First-principles data

## AlB2-type LuB2
derived from VASP (r²SCAN) and from harmonic phonons (PBEsol) results
harmonic volumetric specific heat at 298 K calculated with PBEsol: 2.58 MJ/(m³·K)

## MgTcB4 in #71
derived from VASP (r²SCAN) and from harmonic phonons (PBEsol) results
harmonic volumetric specific heat at 298 K calculated with PBEsol: 2.94 MJ/(m³·K)

## Li2CoF4 in #12
derived from our DFT code (r²SCAN+U) and from harmonic phonons (PBEsol) results
harmonic volumetric specific heat at 298 K calculated with PBEsol: 3.29 MJ/(m³·K)

## BaTmCuFeO5 in #99
derived from VASP (r²SCAN) and from harmonic phonons (PBEsol) results
harmonic volumetric specific heat at 298 K calculated with PBEsol: 2.75 MJ/(m³·K)

## BaSmCu2O5 in #123
derived from VASP (r²SCAN) and from harmonic phonons (PBEsol) results
harmonic volumetric specific heat at 298 K calculated with PBEsol: 2.78 MJ/(m³·K)

## theta-TaN
derived from our DFT code (r²SCAN) and from harmonic phonons (PBEsol) results
harmonic volumetric specific heat at 298 K calculated with PBEsol: 2.85 MJ/(m³·K)

## Li2GeWO6 in #146
derived from our DFT code (r²SCAN) and from harmonic phonons (PBEsol) results
harmonic volumetric specific heat at 298 K calculated with PBEsol: 3.24 MJ/(m³·K)

## HF in #36
derived from our DFT code (r²SCAN) and from harmonic phonons (PBEsol) results
harmonic volumetric specific heat at 298 K calculated with PBEsol: 2.42 MJ/(m³·K)

## FeNi2P2 in P-4m2
derived from our DFT code (r²SCAN) and from harmonic phonons (PBEsol) results
harmonic volumetric specific heat at 298 K calculated with PBEsol: 3.04 MJ/(m³·K)

## PrCoO3 in #167
derived from VASP (r²SCAN) and from harmonic phonons (PBEsol) results
harmonic volumetric specific heat at 298 K calculated with PBEsol: 3.05 MJ/(m³·K)

## UScB4 in #191
derived from our DFT code (r²SCAN) and from harmonic phonons (PBEsol) results
harmonic volumetric specific heat at 298 K calculated with PBEsol: 2.53 MJ/(m³·K)

## Gd2NiCoO6 in #148
derived from our DFT code (r²SCAN+U) and from harmonic phonons (PBEsol) results
harmonic volumetric specific heat at 298 K calculated with PBEsol: 3.10 MJ/(m³·K)

## LiCm2HO3 in Immm
derived from our DFT code (r²SCAN) and from harmonic phonons (PBEsol) results
harmonic volumetric specific heat at 298 K calculated with PBEsol: 2.71 MJ/(m³·K)

## SmCo2P2 in #139
derived from VASP (r²SCAN) and from harmonic phonons (PBEsol) results
harmonic volumetric specific heat at 298 K calculated with PBEsol: 2.56 MJ/(m³·K)

## CuCoMn2O6 in P1
derived from our DFT code (r²SCAN+U) and from harmonic phonons (PBEsol) results
harmonic volumetric specific heat at 298 K calculated with PBEsol: 3.27 MJ/(m³·K)

## Li4NpO5 in #87
derived from our DFT code (r²SCAN) and from harmonic phonons (PBEsol) results
harmonic volumetric specific heat at 298 K calculated with PBEsol: 3.36 MJ/(m³·K)

## CoGeF6 in #148
derived from our DFT code (r²SCAN+U) and from harmonic phonons (PBEsol) results
harmonic volumetric specific heat at 298 K calculated with PBEsol: 2.86 MJ/(m³·K)

## SmCuO3 in #167
derived from VASP (r²SCAN) and from harmonic phonons (PBEsol) results
harmonic volumetric specific heat at 298 K calculated with PBEsol: 3.09 MJ/(m³·K)

## Gd2CuCoO6 in R-3
derived from our DFT code (r²SCAN+U) and from harmonic phonons (PBEsol) results
harmonic volumetric specific heat at 298 K calculated with PBEsol: 3.13 MJ/(m³·K)

## NaHF2 in #58
derived from our DFT code (r²SCAN) and from harmonic phonons (PBEsol) results
harmonic volumetric specific heat at 298 K calculated with PBEsol: 2.61 MJ/(m³·K)

## TbCo2Si2 in #139
derived from VASP (r²SCAN) and from harmonic phonons (PBEsol) results
harmonic volumetric specific heat at 298 K calculated with PBEsol: 2.48 MJ/(m³·K)

## UMoB4 in P6/mmm
derived from our DFT code (r²SCAN) and from harmonic phonons (PBEsol) results
harmonic volumetric specific heat at 298 K calculated with PBEsol: 2.76 MJ/(m³·K)

## ThCr2Si2-type SmCo2Si2
derived from VASP (r²SCAN) and from harmonic phonons (PBEsol) results
harmonic volumetric specific heat at 298 K calculated with PBEsol: 2.42 MJ/(m³·K)

## SrSmCoO4 in #107
derived from VASP (r²SCAN) and from harmonic phonons (PBEsol) results
harmonic volumetric specific heat at 298 K calculated with PBEsol: 2.77 MJ/(m³·K)